formula; system; functional; remark; Gibbs energy change at 25 °C on going from the structure at the foot of the ωB97M-V barrier to the one at its top [kJ/mol]
breaking of the Si-O bond in a cluster model of SiO2, SiF3-OSiH3, by H3PO4 with H3O⁺ participation in the aqueous phase; 3 extra explicit H2O, [preassociated etchant] = 1 M, associative mechanism; B3LYP-D4/C-PCM; "this method missed its lab check; rough, as its top isn't a saddle"; 45.9
aqueous oxidation of the Si-Si bond of Si(SiH3)2(OH)-SiH3 (a cluster model of silicon) by H2O2 with H3O⁺; one-step oxidation by 1 molar preassociated etchant with 3 added explicit waters; B3LYP-D4/C-PCM; this method missed its lab check; 100.2
aqueous cleavage of the Si-O bond of Si(CH=CH2)(OH)2-OSiH3 (a cluster model of a low-k film or a silane's monolayer) by F⁻; 3 extra explicit H2O, [etchant] = 1 M, associative pathway; B3LYP-D4/C-PCM; this method missed its lab check; 75.9
the aqueous cleavage of the Si-H bond of SiH(SiH3)2-H (a cluster model of silicon) by H2F3⁻; 3 further explicit waters, etchant at 1 mol/L, associative path; B3LYP-D4/C-PCM; this method missed its lab check; 96.2